With PET-OMAD-S (machine-learned potential), we obtain for BeSe (space group P42/mnm) a bulk modulus of 74 GPa. In experiments on BeSe (F-43m), the bulk modulus is 92.2 GPa.